First-principles data

## dissociation of adsorbed CH3CCH2 into adsorbed CH2CCH2 and H on Mo/Si-terminated tetragonal MoSi2(110)
RPBE//rev-vdW-DF2 results
remark: not checked against measurements
ΔE_rxn (species adsorbed separately): 0.08 eV

## InP(110) at zero adsorbate coverage, etch step *PH2 + *PH → *P + PH3(g) (PH3 forming from PH2 and a neighbouring PH; once the site has reacted with 3 HBr), cell area 1.47 nm²
rev-vdW-DF2//r2SCAN+rVV10 results
remark: not checked against measurements; other bonds change too; the initial surface may have a lower form; the reference surface relaxed to a lower form
energy change of reaction through to fully separated products: 1.51 eV
reaction energy with products at infinite separation, best site found: 0.88 eV

## reaction AlH3(N(CH3)3)* → AlH3* + N(CH3)3* on Al/Cu-terminated η2-CuAl(001) (axes b < c < a)
optB88-vdW//rev-vdW-DF2 results
remark: this method puts whole depositions too far uphill
ΔE_rxn (species adsorbed separately): 0.11 eV

## the reaction CH3CH* + O* → CH3C* + OH* on Rh(100)
r2SCAN+rVV10//rev-vdW-DF2 results
remark: not checked against measurements
ΔE_rxn (species adsorbed separately): -0.83 eV

## the reaction WO(C2H5)Cl3* + H* → WOCl3* + C2H6* on W(110)
RPBE//rev-vdW-DF2 results
remark: this method puts whole depositions too far uphill
ΔE_rxn (species adsorbed separately): -0.91 eV

## the reaction Al(CH2CHCH2)(CH3)2* → Al(CH3)2* + CH2CHCH2* on Al-terminated NiAl(100)
optB88-vdW//rev-vdW-DF2 results
remark: this method puts whole depositions too far uphill
ΔE_rxn (species adsorbed separately): -0.54 eV

## hexagonal La2O3(0001) hydroxylated to 10.0 OH/nm², reaction O-H* + O-Zr(C5H5)(NMe2)2* → (O)2Zr(C5H5)(NMe2)* + HNMe2 (later ligand exchange; following O-H* + ZrCp(NMe2)3 → O-Zr(C5H5)(NMe2)2* + HNMe2; the grafted Zr is bonded to one O and one OH of the surface), surface supercell of 1.20 nm²
rev-vdW-DF2//r2SCAN+rVV10 results
remark: not checked against measurements
energy of reaction to the separated products, best of the sites examined: -0.18 eV

## the reaction SiH2I2* → SiH2I* + I* on Co/Si-terminated CoSi(100) precovered with 3.4 CO per nm², 1.17 nm² cell
optB88-vdW//rev-vdW-DF2 results
remark: not checked against measurements; an adsorbed state may be short-lived
ΔE_rxn (species adsorbed separately): -0.63 eV

## beta-PbF2 (111), ligand transfer F* + AlCl(CH3)2 → Cl* + AlF(CH3)2, which hands Cl to a top Pb atom (originally bonded to 7 F), cell area 1.35 nm²
RPBE//r2SCAN+rVV10 results
remark: not checked against measurements; may include a rearrangement of the surface
net reaction energy including product desorption, relative to the separated reactants: 0.61 eV

## CH3OH(a) → CH3(a) + OH(a) on fluorine-precovered molybdenum (321) at 10.8 F nm⁻², A = 1.11 nm²
rev-vdW-DF2 results
remark: not checked against measurements
ΔE_rxn (species adsorbed separately): -0.94 eV

## the reaction Al(N(CH3)2)2(Me-amd)* → Al(N(CH3)2)(Me-amd)* + N(CH3)2* on Al/Ru-terminated RuAl(110), Me-amd: N,N'-dimethylacetamidinate
r2SCAN+rVV10//rev-vdW-DF2 results
remark: this method puts whole depositions too far uphill; the slab's lower magnetic state isn't used
ΔE_rxn (species adsorbed separately): -0.26 eV

## α-Al2O3(0001) slab with a fluorinated surface holding 15.3 F per nm², ligand transfer F* + AlCl2(CH3) → Cl* + AlFCl(CH3), which hands Cl to a top Al atom (originally bonded to 3 O and 3 F), cell area 1.37 nm²
HSE06-D3(BJ)//r2SCAN+rVV10 results
remark: not checked against measurements; a surface atom is also pulled from its site; the product has a lower form
net reaction energy including product desorption, relative to the separated reactants: 2.53 eV
desorption energy of the volatile product: 1.81 eV

## bond-breaking step HCOOH* → HCO* + OH* on Ir(211) with a pre-adsorbed (EtCp) layer of 1.6 nm⁻², A = 1.82 nm²
optB88-vdW//rev-vdW-DF2 results
remark: not checked against measurements
ΔE_rxn (species adsorbed separately): -0.85 eV

## otherwise bare Si(001)-(2×1) with one Ge atom immediately beneath the site, reaction SiH2Cl* → SiHCl* + H* (decomposition of an adsorbed fragment; the group's H moves to a surface Si atom that is three or more bonds from its site, and its Si atom bonds to a surface Si atom that is two bonds from its site) at the two atoms of one dimer (Si-SiH2Cl and Si-Cl), surface supercell of 2.36 nm²
r2SCAN+rVV10 results
remark: not checked against measurements; a bare dimer is flat rather than buckled in some state; the reference surface relaxed to a lower form
ΔrE: -0.64 eV

## reaction SiH2I2* → SiH2I* + I* on Si-terminated NbSi2(10-12) precovered with 7.8 CH3O per nm², A = 1.53 nm²
optB88-vdW//rev-vdW-DF2 results
remark: not checked against measurements; the surface itself rearranges; it may split as it lands; the layer rearranges into a higher form than its reference, and a lower one may exist; an adsorbed state may be short-lived
ΔE_rxn (species adsorbed separately): 1.00 eV

## amorphous phase of ZrSiO4, reaction Si-O + H2 → Si-H + H-O of one molecule with one Si-O bond, for cleavage of one typical Si–O bond of length 1.67 Å, Si center bound to 4 O, departing O bound to 1 Si and 2 Zr, angles at O of 126° and 129° to the bond
r2SCAN+rVV10 results
remark: this method missed its lab check on reaction energies; a learned potential made the glass; the search is unsure in glasses with a metal
E(product) − E(empty glass) − E(free molecule): 1.99 eV